the Zn3SSeTe(100) surface (space group Imm2) (film 4.0 angstroms in thickness) was studied in DFT (r2SCAN), where its valence band maximum below the vacuum level equals 5.45 eV.

Within optB88-vdW, Au6CuIn2 (space group P42/mnm) (remark: doubtful: it includes the strain energy of another functional's geometry) is found to have a formation energy per atom of -0.08 eV/atom.

Within DFT (PBEsol), substitutional Zn on the Pd site (Zn_Pd) in VPdNi4 (space group F-43m) (1 in every 4 substituted) is found to have a ΔE_sub of 0.09 eV.

Within DFT (PBEsol), Fe2MnSnN (space group P4/mmm) (remark: doubtful) is found to have a polycrystalline shear modulus in the Voigt-Reuss-Hill approximation of 72.73 GPa, an E_VRH of 193.2 GPa, a second-order elastic constant C11 of 338.0 GPa, a second-order elastic constant C12 of 113.8 GPa, a second-order elastic constant C13 of 111.1 GPa and a second-order elastic constant C33 of 334.4 GPa.

Substitutional Pt on the Au site (Pt_Au) (5-fold site) in La2PdAu3Ge4 (space group P4mm) (1 in every 12 substituted) was studied in hybrid DFT (HSE06) (remark: doubtful: it includes the strain energy of another functional's geometry), where its ΔE_sub equals -1.43 eV.

Within MACE-MPA-0 (machine-learned potential), CoS2Cl2 (space group C2/m) is found to have a volume per atom of 21.8 Å3/atom.

Within r²SCAN+rVV10, a neutral Mo-on-S antisite (Mo_S) (site 2 of 3) in Mo3VS6Se2 (space group P-6m2) (supercell size: 36 atoms) is found to have a mean outward relaxation of the nearest neighbours around the defect of -0.099 Å and a maximum atomic displacement in the host lattice of 0.140 Å.

Within r²SCAN+D4, the Ca5Ga(110) surface (space group P4/mmm) (film 10.6 angstroms in thickness) is found to have a theoretical E_gap of 0.00 eV.

Within hybrid DFT (HSE06), the (10-10) surface of KFeMo2O8 (space group P-3m1) (14.8 Å film) is found to have a γ_surf of 1.91 J m-2.

Neutral O in an interstitial position (O_i) in ZnNbF6 (space group P312) (supercell size: 24 atoms) was studied in hybrid DFT (HSE06) (remark: doubtful: the run may have ended in a false, metastable or unconverged electronic or spin state), where its DOS within ~0.4 eV of EF equals 0.274 states/eV per atom.

ZrSn2S5Se (space group Cm) was studied in HSE06+D3, where its volume per atom equals 24.1 Å3/atom.

La3RhAl3Sn2 (space group P-62m) was studied in DFT (r2SCAN), where its formation energy per atom equals -0.78 eV/atom.